First-principles data

InSbSeTe2, 2D sheet | revPBE (remark: doubtful) | electron affinity (EA): 4.91 eV